{"compound": "trigonal ZnSiN2", "space_group": "P3m1, No. 156", "system": "at 5 GPa", "method": "PW91", "remark": "doubtful: it includes the strain energy of another functional's geometry", "enthalpy difference with respect to the R3m structure [meV atom⁻¹]": 13.21}